Crystal & Symmetry & Case & Method & Remark & Result \\
\hline
Ti$_{2}$ZrHfO$_{8}$ & C2/m, monoclinic & +1% (100) biaxial strain, out-of-plane dimension fixed & LAK & - & hole mass (harmonic mean over directions) 2.002 m_e \\
ScBN$_{2}$ & Cm, monoclinic & biaxially strained by +2% in the (001) plane & DFT-PBE & doubtful & hole mass (harmonic mean over directions) 0.936 m_e \\
Sc$_{2}$InF$_{9}$ & Cmmm, orthorhombic & - & DFT-PBEsol & doubtful & hole mass (harmonic mean over directions) 3.664 m_e \\
GeSiN2O & P21 & - & GLLB-SC & doubtful & hole mass (harmonic mean over directions) 2.196 m_e \\
GaB$_{3}$N$_{2}$P$_{2}$ & Pmm2, orthorhombic & external pressure of 4 GPa & GLLB-SC & - & hole mass (harmonic mean over directions) 0.400 m_e \\
HfGeO4 & P-4m2 & - & DFT-PBE & doubtful & hole mass (harmonic mean over directions) 1.650 m_e \\
MgHgSeTe & R3m & - & DFT-PBEsol & doubtful: the gap is so narrow that the bands may be inverted & hole mass (harmonic mean over directions) 0.077 m_e \\
ordered W$_{0.5}$Mo$_{0.5}$Se$_{2}$ & P$\bar{6}$m2, hexagonal & biaxially strained by +0.8% in the (0001) plane & TASK & - & hole mass (harmonic mean over directions) 0.745 m_e \\
SnGe$_{3}$Si$_{2}$N$_{8}$ & Pm, monoclinic & [001], [010] shear strain component = +2.25% & DFT-PBE & doubtful & hole mass (harmonic mean over directions) 2.002 m_e \\
InGaAl2O6 & R3 & - & DFT-PBE & doubtful & hole mass (harmonic mean over directions) 2.005 m_e \\
Li$_{3}$PS$_{2}$Se$_{2}$ & P2$_{1}$, monoclinic & - & DFT-PBE & - & hole mass (harmonic mean over directions) 0.937 m_e; energy relative to the Fmm2 order -5.400 meV/atom; shear modulus (Hill average) 9.58 GPa; Young's modulus (Hill average) 25.34 GPa; highest zone-centre vibration of the computed cell 540.3 cm⁻¹; Poisson's ratio (Hill average) 0.323 \\
ScInN2 & P2/m & - & DFT-PBEsol & - & hole mass (harmonic mean over directions) 0.587 m_e \\
h-BN & - & biaxially strained by -1% in the (0001) plane & DFT (LDA) & doubtful & hole mass (harmonic mean over directions) 0.887 m_e \\
FeBi$_{2}$ScO$_{6}$ & R3, rhombohedral & biaxially strained by +3% in the (0001) plane & DFT-PBEsol & - & hole mass (harmonic mean over directions) 3.324 m_e; largest spin moment on one atom 3.935 μB; energy relative to the unstrained cell 19.39 meV/atom; mean in-plane stress, positive in tension 7.990 GPa \\
Al$_{2}$BN$_{3}$ & P3m1, trigonal & external pressure of 8 GPa & mBJ & - & hole mass (harmonic mean over directions) 0.894 m_e \\
CdHgZnTe3 & Imm2 & -3% biaxial strain in the (001) plane & DFT-r2SCAN & - & hole mass (harmonic mean over directions) 0.132 m_e; energy relative to the unstrained cell 9.583 meV/atom; mean in-plane stress, positive in tension -1.552 GPa \\